Simulation summary

Sr2NbTiO6 [P4/mmm], +0.5% biaxial strain in the (001) plane / DFT-PBEsol / lattice strain perpendicular to the (001) planes -0.261 %
Pt5Ta3W2 [#123], (001) plane strained biaxially by -0.75% / DFT-PBEsol / lattice strain perpendicular to the (001) planes 0.656 %
NbO6RuSr2 [#87], (001) plane strained biaxially by +0.75% / DFT-PBE / lattice strain perpendicular to the (001) planes -0.497 %
Fe [I4/mmm], +2% biaxial strain in the (001) plane / DFT-PBE / lattice strain perpendicular to the (001) planes -1.540 %